Simulation summary

compound  case  functional  net charge of the adsorbed species by Bader analysis [e]  work function shift upon adsorption [eV]  maximum harmonic vibrational wavenumber of the adsorbate [cm⁻¹]
CH₃CHOH on EtCp-precovered Mo(110) (2.3 EtCp/nm²)  slab cell with a surface area of 1.75 nm²  rev-vdW-DF2  -0.56  0.04  3514